Simulation summary

compound	symmetry	system	theory	theoretical E_gap [eV]
Ru6Cd5P	Immm, orthorhombic	using the Ru6In5P cell parameters	HISS	0.0
Cs2PdF3Br	Amm2, orthorhombic	(001) plane strained biaxially by -1.5%	HSE06	3.4